Q: What does PET-OMat-S (machine-learned potential) give for rhombohedral Ga2Al3As4Sb (space group R3m) (biaxially strained by +1.2% in the (10-10) plane)?
A: The mean atomic volume is 25.4 Å³/atom.